[MACE-MPA-0 (machine-learned potential)] InNiPdZn(110) surface (space group #216), 10.9 Å thick film: surface formation energy = 0.91 J m-2
[vdW-DF2] L12 Pt3Sn (space group Pm-3m), (311) surface, 7.2 Å film (remark: doubtful: it includes the strain energy of another functional's geometry): surface formation energy = 0.90 J m-2